Calculated properties

[r2SCAN] amorphous InGaZnO4, In atom (bonded to 6 O; 3.15 Å from the defect) at interstitial H (charge +1; as a hydroxyl; nearest metals Ga at 2.4 Å, Zn at 2.5 Å, Zn at 2.7 Å, Zn at 2.8 Å and Ga at 3.0 Å) (remark: such values missed their lab check, which had only other elements; a learned potential made the glass): quadrupole coupling C_Q of ¹¹⁵In = -90 MHz, field-gradient asymmetry η = 0.48